Computed values

Within ωB97M-V/SMD//B3LYP-D4, Ge-Ge bond cleavage by F⁻ in the germanium cluster model Ge(GeH₃)(OH)₂-GeH₃ in water (1 further explicit water, etchant at 1 mol/L, associative path) (remark: this method missed its lab check; with so few waters the separated reactants lie too high, so the etchant seems too reactive) is found to have a relative Gibbs energy of the post-reaction complex (25 °C, separated reactants as zero) of -11.3 kJ/mol.
Within hybrid DFT (HSE06), O on C's site next to Ti on Si's site in 4H-SiC [P63mc] (4H polytype, charge -1, spin 1/2, on the hexagonal site of C and the quasi-cubic site of Si, about Cs symmetry, nucleus: Si with 4 C at 1.84 to 1.89 Å, 3.32 Å from the atom with the most spin, mean of 2 alike) (remark: the isotropic part lacks core polarization) is found to have an isotropic hyperfine constant a(²⁹Si) of -17.2 MHz and an anisotropic part b of the silicon-29 hyperfine interaction (where A∥ = a + 2b) of -1.35 MHz.